Calculated properties

Crystal; Case; Functional; Remark; Result
non-crystalline Nb2O5; one H2 molecule, lowest-energy site in one cell, centered 2.46 Å from the nearest atom of the pristine glass, shortest contact H–Nb 2.46 Å; r²SCAN on r²SCAN+rVV10 geometries; "not checked against measurements; a learned potential made the glass"; gas insertion energy E_ins (w.r.t. the free gas, negative for binding) -0.06 eV
bond scission of adsorbed ZnCl2 that gives ZnCl* and Cl* on iridium (111); -; harmonic transition-state theory on r²SCAN+rVV10//rev-vdW-DF2; the same calculation in rev-vdW-DF2 missed its lab check on barriers; "log10(k_f/s⁻¹) at 200 °C 10.6; log10(k_f/s⁻¹) at 300 °C 11.1; log10(k_f/s⁻¹) at 400 °C 11.4; log10 of the reverse reaction rate per site in s⁻¹ at unit coverages and 300 °C 9.6; log10 of the reactive sticking coefficient at 300 °C 0.0"